{"compound": "amorphous SiO2-Nb2O5-GeO2 (molar ratio 50:19:31)", "method": "r2SCAN+rVV10", "remark": "a learned potential made the glass", "dens. [g cm⁻³]": 3.239, "Young modulus [GPa]": 56.2, "average cation CN": 4.45, "average distance between bonded atoms [Å]": 1.772, "E_form [eV per atom]": -2.59}